## ScPd5P [P4/mmm]
r2SCAN results
electron occupation of the 3d subshell per scandium atom: 1.7
E_F-referenced center of mass of the occupied Sc 3d partial DOS: -3.09 eV
electron occupation of the 4d subshell per palladium atom: 9.2
E_F-referenced center of mass of the occupied Pd 4d partial DOS: -3.55 eV
electron occupation of the 3p subshell per phosphorus atom: 3.5
E_F-referenced center of mass of the occupied P 3p partial DOS: -5.45 eV

## Ba2MnCrO6 [C2/m]
r2SCAN+U results
electron occupation of the 2p subshell per oxygen atom: 5.1
centre of gravity of the occupied O 2p states with respect to the top of the valence band: -2.71 eV

## PaFeCsO₅ [C2/c, monoclinic]
r2SCAN+U results
electron occupation of the 5p subshell per cesium atom: 5.9
centre of gravity of the occupied Cs 5p states with respect to the top of the valence band: -6.29 eV
electron occupation of the 3d subshell per iron atom: 5.7
centre of gravity of the occupied Fe 3d states with respect to the top of the valence band: -4.95 eV
electron occupation of the 6d subshell per protactinium atom: 1.6
centre of gravity of the occupied Pa 6d states with respect to the top of the valence band: -3.16 eV

## In₂Mo₂O₇(SeO₃)₂·H₂O [C2/c, monoclinic]
r2SCAN results
electron occupation of the 1s subshell per hydrogen atom: 0.3
centre of gravity of the occupied H 1s states with respect to the top of the valence band: -7.27 eV
electron occupation of the 4p subshell per selenium atom: 2.1
centre of gravity of the occupied Se 4p states with respect to the top of the valence band: -4.39 eV
electron occupation of the 2p subshell per oxygen atom: 4.8
centre of gravity of the occupied O 2p states with respect to the top of the valence band: -2.43 eV

## Rh₅Ti₂MgB₂ [P4/mbm, tetragonal]
r2SCAN results
electron occupation of the 3d subshell per titanium atom: 2.7
E_F-referenced center of mass of the occupied Ti 3d partial DOS: -2.41 eV
electron occupation of the 4d subshell per rhodium atom: 8.3
E_F-referenced center of mass of the occupied Rh 4d partial DOS: -3.45 eV
electron occupation of the 2p subshell per boron atom: 2.5
E_F-referenced center of mass of the occupied B 2p partial DOS: -4.90 eV

## Y₂GeCl₈ [C2/m, monoclinic]
r2SCAN+rVV10 results
electron occupation of the 4d subshell per yttrium atom: 1.6
electron occupation of the 4s subshell per germanium atom: 2.0
centre of gravity of the occupied Ge 4s states with respect to the top of the valence band: -5.53 eV
electron occupation of the 4p subshell per germanium atom: 1.5
electron occupation of the 3p subshell per chlorine atom: 5.4
centre of gravity of the occupied Cl 3p states with respect to the top of the valence band: -2.75 eV

## PtCo₂Ti [P4/mmm, tetragonal]
r2SCAN results
electron occupation of the 3d subshell per titanium atom: 2.9
E_F-referenced center of mass of the occupied Ti 3d partial DOS: -2.75 eV
electron occupation of the 3d subshell per cobalt atom: 7.8
E_F-referenced center of mass of the occupied Co 3d partial DOS: -2.18 eV
electron occupation of the 5d subshell per platinum atom: 8.9
E_F-referenced center of mass of the occupied Pt 5d partial DOS: -4.33 eV

## AlAcBaTe₄ [P2₁/m, monoclinic]
r2SCAN+rVV10 results
electron occupation of the 5p subshell per barium atom: 6.0
centre of gravity of the occupied Ba 5p states with respect to the top of the valence band: -13.69 eV
electron occupation of the 3p subshell per aluminum atom: 1.9
electron occupation of the 6d subshell per actinium atom: 1.8
electron occupation of the 5f subshell per actinium atom: 0.4
centre of gravity of the occupied Ac 5f states with respect to the top of the valence band: -3.10 eV

## Fe₆TaP₄ [P6̄m2, hexagonal]
r2SCAN results
electron occupation of the 5d subshell per tantalum atom: 4.1
E_F-referenced center of mass of the occupied Ta 5d partial DOS: -3.57 eV
electron occupation of the 3d subshell per iron atom: 6.9
E_F-referenced center of mass of the occupied Fe 3d partial DOS: -2.64 eV
electron occupation of the 3p subshell per phosphorus atom: 3.7
E_F-referenced center of mass of the occupied P 3p partial DOS: -5.74 eV

## Ga₂Zn₂Ni₃ [R3̄m, rhombohedral]
r2SCAN results
electron occupation of the 4p subshell per gallium atom: 2.7
E_F-referenced center of mass of the occupied Ga 4p partial DOS: -4.02 eV

## Zn₂CoLa [R3m, rhombohedral]
r2SCAN results
electron occupation of the 5d subshell per lanthanum atom: 2.6
E_F-referenced center of mass of the occupied La 5d partial DOS: -2.00 eV
electron occupation of the 4f subshell per lanthanum atom: 0.2
E_F-referenced center of mass of the occupied La 4f partial DOS: -1.35 eV
electron occupation of the 3d subshell per cobalt atom: 7.9
E_F-referenced center of mass of the occupied Co 3d partial DOS: -1.94 eV

## Tl2O [R-3m]
r2SCAN+rVV10 results
electron occupation of the 6s subshell per thallium atom: 1.6
centre of gravity of the occupied Tl 6s states with respect to the top of the valence band: -4.10 eV
electron occupation of the 6p subshell per thallium atom: 0.9
centre of gravity of the occupied Tl 6p states with respect to the top of the valence band: -3.11 eV
electron occupation of the 2p subshell per oxygen atom: 4.9
centre of gravity of the occupied O 2p states with respect to the top of the valence band: -2.33 eV

## Nb₃AsN [Cmcm, orthorhombic]
r2SCAN results
electron occupation of the 2p subshell per nitrogen atom: 4.0
E_F-referenced center of mass of the occupied N 2p partial DOS: -6.27 eV

## Sr2Bi4Sb [Fmmm]
r2SCAN+rVV10 results
electron occupation of the 6s subshell per bismuth atom: 1.9
E_F-referenced center of mass of the occupied Bi 6s partial DOS: -10.75 eV
electron occupation of the 6p subshell per bismuth atom: 3.6
E_F-referenced center of mass of the occupied Bi 6p partial DOS: -2.33 eV
electron occupation of the 5s subshell per antimony atom: 1.9
E_F-referenced center of mass of the occupied Sb 5s partial DOS: -9.04 eV

## Y3Mg3PdPtCu [P-6]
r2SCAN results
electron occupation of the 3d subshell per copper atom: 9.8
E_F-referenced center of mass of the occupied Cu 3d partial DOS: -3.21 eV

## FeZrAs₂ [P4/nmm, tetragonal]
r2SCAN results
electron occupation of the 4d subshell per zirconium atom: 3.2
E_F-referenced center of mass of the occupied Zr 4d partial DOS: -3.49 eV
electron occupation of the 3d subshell per iron atom: 6.7
E_F-referenced center of mass of the occupied Fe 3d partial DOS: -3.18 eV
electron occupation of the 4s subshell per arsenic atom: 1.6
E_F-referenced center of mass of the occupied As 4s partial DOS: -12.16 eV